Computed values

O vacancy near the SiO2/Si0.75Ge0.25(110) interface, Si0.75Ge0.25 coherently strained to Si, 5.1 Å into the amorphous SiO2 from interface 1, at a site bonded to 2 Si
functional: r²SCAN
remark: one site in one model; shallow levels aren't counted
thermodynamically stable charge state for all Fermi levels in the Si0.75Ge0.25 gap: 0.00 e